We ran r2SCAN on neutral Zr on the Cu site (Zr_Cu) in Zr3CuAl3Si2 [P31m, No. 157] (54-atom supercell, elemental reference states) and found that its formation energy is 3.49 eV.
When a neutral S monovacancy (V_S) (site 2 of 3) in a sheet of Bi5SbS3Te6 (30-atom supercell, elemental reference states) is calculated with PBEsol, the formation energy is 1.48 eV.
When a neutral Al vacancy (12-fold site) in CaPd4Al6 [P-6m2] (33-atom cell, from the pure elements) is calculated with PET-OMAD-S (machine-learned potential), the formation energy is 1.89 eV.
When a neutral Al interstitial in Ga2Al3BAs6 [Cm] (72-atom cell, from the pure elements) is calculated with HSE06 (remark: doubtful: it includes the strain energy of another functional's geometry), the formation energy is 1.62 eV.
When a neutral O interstitial in V3Zn2N [P4132] (24-atom cell, from the pure elements) is calculated with LDA (remark: doubtful: it includes the strain energy of another functional's geometry), the formation energy is -1.27 eV.
When a neutral As monovacancy (V_As) (site 1 of 3) in InGaAsSb [Pmm2, No. 25] (24-atom supercell, elemental reference states) is calculated with LDA (remark: doubtful: it includes the strain energy of another functional's geometry), the formation energy is 2.40 eV.
When neutral In on the Au site (In_Au) in AuInSb [F-43m, No. 216] (48-atom supercell, elemental reference states) is calculated with PBEsol, the formation energy is 0.76 eV.
When a neutral Zn vacancy (site 3 of 4) in Ta3MoZn8 [P3m1] (36-atom cell, from the pure elements) is calculated with HSE06 (remark: doubtful: it includes the strain energy of another functional's geometry), the formation energy is 1.94 eV.
When a neutral Y vacancy (next to 4 Cu, 3 Ga and 1 Zn) in Y4Cu2ZnGa [R-3m] (32-atom cell, from the pure elements) is calculated with PET-OMat-S (machine-learned potential), the formation energy is 2.05 eV.
When a neutral Ir monovacancy (V_Ir) (site 1 of 2) in La8Ir5Ni [I-4, No. 82] (28-atom supercell, elemental reference states) is calculated with BEEF-vdW (remark: doubtful: it includes the strain energy of another functional's geometry), the formation energy is 1.38 eV.
We ran HSE06 on neutral Mg on the Ag site (Mg_Ag) in Mg4RhPd2Ag [R-3m, No. 166] (32-atom supercell, elemental reference states) (remark: doubtful: it includes the strain energy of another functional's geometry) and found that its formation energy is 0.54 eV.
When neutral Hf on the Rh site (Hf_Rh) in HfRhP [P31m, No. 157] (27-atom supercell, elemental reference states) is calculated with r2SCAN, the formation energy is 1.47 eV.
We ran HSE06 on a neutral Sb vacancy in Ni2SnSb [P-6m2] (32-atom cell, from the pure elements) (remark: doubtful: it includes the strain energy of another functional's geometry) and found that its formation energy is 2.92 eV.
When neutral Al on the Mn site (Al_Mn) in Mn2AgAl3 [P4/mmm, No. 123] (24-atom supercell, elemental reference states) is calculated with HSE06 (remark: doubtful: it includes the strain energy of another functional's geometry), the formation energy is 0.35 eV.
When a neutral Te vacancy (site 5 of 7) in CdZn6Te7 [R3m] (42-atom cell, from the pure elements) is calculated with mBEEF (remark: doubtful: it includes the strain energy of another functional's geometry), the formation energy is 3.16 eV.
We ran r2SCAN+D3(BJ) on a neutral Zn monovacancy (V_Zn) (14-fold site) in ScCu2Zn10 [P-1, No. 2] (26-atom supercell, elemental reference states) (remark: doubtful: it includes the strain energy of another functional's geometry) and found that its formation energy is 1.28 eV.
We ran r2SCAN on a neutral N interstitial in AuAg3 [I4/mmm] (32-atom cell, Au-rich) (remark: doubtful) and found that its formation energy is 3.70 eV.
When neutral Hg on the Cd site (Hg_Cd) (site 2 of 2) in Cd2HgS3 [P3m1, No. 156] (24-atom supercell, elemental reference states) is calculated with LDA (remark: doubtful: it includes the strain energy of another functional's geometry), the formation energy is 0.86 eV.
We ran r2SCAN on a neutral O monovacancy (V_O) (site 2 of 3) in Sr2HfSnO6 [P21/c, No. 14] (40-atom supercell, elemental reference states) and found that its formation energy is 5.20 eV.
When a neutral In monovacancy (V_In) (site 4 of 4) in In6NP4As [R3, No. 146] (24-atom supercell, elemental reference states) is calculated with N12 (remark: doubtful: it includes the strain energy of another functional's geometry), the formation energy is 4.54 eV.
We ran HSE06 on a neutral N self-interstitial (N_i) in HfTa3Nb2N6 [P3m1, No. 156] (48-atom supercell, elemental reference states) (remark: doubtful: it includes the strain energy of another functional's geometry) and found that its formation energy is 4.46 eV.
When a neutral Mg-on-Zn antisite (site 1 of 2) in MgSn3Zn2O6 [Cm] (24-atom cell, from the pure elements) is calculated with rVV10, the formation energy is -2.36 eV.
When neutral Hf on the Pb site (Hf_Pb) in Tl2PbHfS4 [C2/c, No. 15] (32-atom supercell, elemental reference states) is calculated with r2SCAN+rVV10, the formation energy is -0.46 eV.
When a neutral H interstitial (H_i) in CsLaPbF6 [P3, No. 143] (27-atom supercell, elemental reference states) is calculated with PET-OMat-S (machine-learned potential), the formation energy is 1.64 eV.